Calculated properties

With PET-OMat-S (machine-learned potential), we obtain for CaLuTeSe (space group R3m) an atomic volume of 26.8 Å³/atom.
Calculations on ordered In$_{0.5}$Al$_{0.5}$P$_{0.5}$As$_{0.5}$ (space group No. 8) with PET-OMat-S (machine-learned potential) yield an atomic volume of 24.8 Å³/atom.